Calculated properties

When substitutional gallium (Ga_Hf) near the interface in an amorphous HfO2-on-In3GaZn2O8 stack, both layers amorphous (0.1 Å deep in the a-In3GaZn2O8 layer measured from interface 1, bonded to 6 O) is calculated with TASK (remark: one site in one model; a metastable level in HSE06; the glass itself may hold the carrier; involves a charge at which the stack's own anions bond to each other; the same calculation in HSE06 missed its lab check), the transition level above valence band of amorphous In3GaZn2O8 (+1/0) is 0.52 eV.